DFT results

ωB97M-V/SMD//B3LYP-D4 with no outer waters predicts that [MoOF4(H2O)] dissolved in water (distorted octahedral, singlet) has an IAO partial charge of Mo of 2.18 e, an average intrinsic atomic orbital (IAO) charge per F ligand of -0.48 e, a sum of IAO atomic charges over the coordinated water molecule of 0.13 e, an oxo oxygen partial charge from intrinsic atomic orbital analysis of -0.39 e and a most positive IAO partial charge among the hydrogen atoms of 0.442 e.
ωB97M-V/SMD//B3LYP-D4 with no outer waters gives the monoanion [MoCl2(OH)2(H2O)2]⁻ in water solution (octahedral, quartet) an IAO partial charge of Mo of 1.28 e, an average intrinsic atomic orbital (IAO) charge per Cl ligand of -0.67 e, an average intrinsic atomic orbital (IAO) charge per OH ligand of -0.62 e, a mean IAO fragment charge per aquo ligand of 0.15 e, a most positive IAO partial charge among the hydrogen atoms of 0.435 e and an atomic spin population of molybdenum of 2.80.
ωB97M-V/SMD//B3LYP-D4 with no outer waters gives the dication [MoO(OH)(H2O)4]²⁺ in water (distorted octahedral, doublet) an IAO partial charge of Mo of 1.86 e, a sum of IAO atomic charges over the OH ligand of -0.35 e, a mean IAO fragment charge per aquo ligand of 0.23 e, an oxo oxygen partial charge from intrinsic atomic orbital analysis of -0.43 e, a most positive IAO partial charge among the hydrogen atoms of 0.464 e and an atomic spin population of molybdenum of 1.01.
ωB97M-V/SMD//B3LYP-D4 with no outer waters gives aqueous [MoCl4(H2O)2]⁻ (octahedral, quartet) an IAO partial charge of Mo of 1.14 e, an average intrinsic atomic orbital (IAO) charge per Cl ligand of -0.61 e, a mean IAO fragment charge per aquo ligand of 0.16 e, a most positive IAO partial charge among the hydrogen atoms of 0.434 e and an atomic spin population of molybdenum of 2.82.
ωB97M-V/SMD//B3LYP-D4 with no outer waters predicts that the monoanion [MoF4(H2O)2]⁻ in water solution (octahedral, quartet) has an IAO partial charge of Mo of 1.55 e, an average intrinsic atomic orbital (IAO) charge per F ligand of -0.71 e, a mean IAO fragment charge per aquo ligand of 0.15 e, a most positive IAO partial charge among the hydrogen atoms of 0.437 e and an atomic spin population of molybdenum of 2.76.
ωB97M-V/SMD//B3LYP-D4 with no outer waters predicts that the dication [MoCl(H2O)5]²⁺ in water (octahedral, quartet) has an IAO partial charge of Mo of 1.47 e, a Cl ligand charge (IAO) of -0.55 e, a mean IAO fragment charge per aquo ligand of 0.22 e, a most positive IAO partial charge among the hydrogen atoms of 0.451 e and an atomic spin population of molybdenum of 2.85.
ωB97M-V/SMD//B3LYP-D4 with no outer waters gives aqueous [MoO2F(OH)3]³⁻ (distorted octahedral, doublet) an IAO partial charge of Mo of 1.72 e, a F ligand charge (IAO) of -0.78 e, an average IAO charge per oxo ligand of -0.94 e, an average intrinsic atomic orbital (IAO) charge per OH ligand of -0.69 e, a most positive IAO partial charge among the hydrogen atoms of 0.357 e and an atomic spin population of molybdenum of 0.84.
ωB97M-V/SMD//B3LYP-D4 with no outer waters gives [MoOF3(OH)(H2O)] dissolved in water (distorted octahedral, singlet) an IAO partial charge of Mo of 2.11 e, an average intrinsic atomic orbital (IAO) charge per F ligand of -0.52 e, an oxo oxygen partial charge from intrinsic atomic orbital analysis of -0.43 e, a sum of IAO atomic charges over the coordinated water molecule of 0.12 e, a sum of IAO atomic charges over the OH ligand of -0.24 e and a most positive IAO partial charge among the hydrogen atoms of 0.440 e.
ωB97M-V/SMD//B3LYP-D4 with no outer waters predicts that [MoO2(C6H5O2)(OH)(H2O)] dissolved in water (distorted octahedral, singlet, ligand bound by 1 phenolic O and 1 phenolic OH, protonated at coordinated phenolic O; ligand, in any protonation state: catecholate) has an IAO partial charge of Mo of 1.87 e, an intrinsic atomic orbital charge on the catecholate ligand of -0.37 e, an average IAO charge per oxo ligand of -0.61 e, a sum of IAO atomic charges over the OH ligand of -0.40 e, a sum of IAO atomic charges over the coordinated water molecule of 0.12 e and a most positive IAO partial charge among the hydrogen atoms of 0.445 e.
ωB97M-V/SMD//B3LYP-D4 with no outer waters predicts that aqueous [MoOF3(HF)(H2O)] (distorted octahedral, doublet) has an IAO partial charge of Mo of 1.94 e, an average intrinsic atomic orbital (IAO) charge per F ligand of -0.58 e, a HF ligand group charge from intrinsic atomic orbital analysis of 0.04 e, a sum of IAO atomic charges over the coordinated water molecule of 0.24 e, an oxo oxygen partial charge from intrinsic atomic orbital analysis of -0.49 e and a most positive IAO partial charge among the hydrogen atoms of 0.516 e.
ωB97M-V/SMD//B3LYP-D4 with no outer waters gives [MoOF4(HF)] dissolved in water (distorted octahedral, singlet) an IAO partial charge of Mo of 2.19 e, an average intrinsic atomic orbital (IAO) charge per F ligand of -0.47 e, a HF ligand group charge from intrinsic atomic orbital analysis of 0.06 e, an oxo oxygen partial charge from intrinsic atomic orbital analysis of -0.38 e and a most positive IAO partial charge among the hydrogen atoms of 0.527 e.
ωB97M-V/SMD//B3LYP-D4 with no outer waters gives the monoanion [MoF5(H2O)]⁻ in water solution (octahedral, triplet) an IAO partial charge of Mo of 1.90 e, an average intrinsic atomic orbital (IAO) charge per F ligand of -0.62 e, a sum of IAO atomic charges over the coordinated water molecule of 0.18 e, a most positive IAO partial charge among the hydrogen atoms of 0.444 e and an atomic spin population of molybdenum of 1.78.